First-principles data

r²SCAN run on Ti6Al2O (Fm-3m, #225) finished: energy cost of the most favourable interchange of two atoms of different species = 1.98 eV
HSE run on HgZn3O4 (Pmn21, #31) finished: energy cost of the most favourable interchange of two atoms of different species = 0.23 eV
r2SCAN+rVV10 run on Be2Ge2As3P (C2, #5) finished: energy cost of the most favourable interchange of two atoms of different species = 0.87 eV
r²SCAN run on La2SnTe (I41/amd) finished: energy cost of the most favourable interchange of two atoms of different species = 0.30 eV
r²SCAN run on HfMn (Fd-3m, #227) finished: energy cost of the most favourable interchange of two atoms of different species = 1.18 eV
r²SCAN run on stannite copper magnesium tin selenide, elements: metals finished: energy cost of the most favourable interchange of two atoms of different species = 0.17 eV
r2SCAN+rVV10 run on Sb4Te2S (R-3m) finished: energy cost of the most favourable interchange of two atoms of different species = 0.38 eV
r²SCAN run on FeCo3Al2 (P-3m1, #164), elements: metals finished: energy cost of the most favourable interchange of two atoms of different species = 0.18 eV
r²SCAN run on Co2InSn (Fm-3m, #225) finished: energy cost of the most favourable interchange of two atoms of different species = -0.02 eV
r²SCAN run on YGe3 (Cmcm, #63) finished: energy cost of the most favourable interchange of two atoms of different species = 2.79 eV
r²SCAN run on Ti13Co8Al9 (R3m) finished: energy cost of the most favourable interchange of two atoms of different species = -0.03 eV
r²SCAN run on CaLaNi17 (R3m) finished: energy cost of the most favourable interchange of two atoms of different species = -0.03 eV
r²SCAN run on Mg5Rh2 (P63/mmc) finished: energy cost of the most favourable interchange of two atoms of different species = 1.48 eV
r²SCAN run on SrAg6Sn2 (P4/mmm) finished: energy cost of the most favourable interchange of two atoms of different species = 0.40 eV
r²SCAN run on CoBe3 (Immm, #71), elements: metals finished: energy cost of the most favourable interchange of two atoms of different species = 1.43 eV
r²SCAN run on Mn3Pd5Sn2 (R-3m), elements: metals finished: energy cost of the most favourable interchange of two atoms of different species = 0.34 eV
r²SCAN run on SrZnGe2 (Cmcm) finished: energy cost of the most favourable interchange of two atoms of different species = 0.30 eV
r²SCAN run on Sc2Te (Pnma, #62) finished: energy cost of the most favourable interchange of two atoms of different species = 2.80 eV
r2SCAN+rVV10 run on TlHoTe4 (P4/nbm, #125) finished: energy cost of the most favourable interchange of two atoms of different species = 1.78 eV
r²SCAN run on Cu2ZnGeSe2S2 (C2, #5), elements: metals finished: energy cost of the most favourable interchange of two atoms of different species = 0.21 eV
r²SCAN run on CuMg2InSe4 (Cm) finished: energy cost of the most favourable interchange of two atoms of different species = 0.10 eV
r²SCAN run on antiperovskite Mn3ZnN (Pm-3m) finished: energy cost of the most favourable interchange of two atoms of different species = 1.77 eV
r2SCAN+rVV10 run on La2MnSb4 (P-4m2, #115) (remark: another defect is cheaper) finished: energy cost of the most favourable interchange of two atoms of different species = 2.52 eV
r2SCAN+rVV10 run on BaLaCuTe3 (Pnma, #62) (remark: another defect is cheaper) finished: energy cost of the most favourable interchange of two atoms of different species = 1.05 eV